Computed values

Compound & System & Theory & Remark & net Bader charge of the reacting P at the TS [e] & net Bader charge of the reacting Cl at the TS [e] \\
\hline
clean GaP(110) & reaction GaCl3(g) → GaCl2* + Cl* (dissociative adsorption; GaCl2 goes to the P atom and Cl to the Ga atom) at two bonded surface atoms (bare Ga and bare P), 1.25 nm² cell & r2SCAN+rVV10 & charges from the smooth valence density & -0.82 & -0.62 \\